Q: What does r2SCAN+rVV10 give for TMSDMA on the clean Cu(100) surface (molecular adsorbate, areal density 0.99 nm⁻²)?
A: The closest bonding distance of adsorbate N to surface Cu is 2.27 Å, the largest change in Si–N bond distance upon adsorption is 0.069 Å and the largest change in C–N bond distance upon adsorption is 0.027 Å.